First-principles data

## La2Ni2Ag (space group P4/mbm, tetragonal)
r²SCAN results
nearest neighbours (Ni–Ni): 2.46 Å
nearest neighbours (La–Ni): 2.90 Å
nearest neighbours (Ni–Ag): 3.03 Å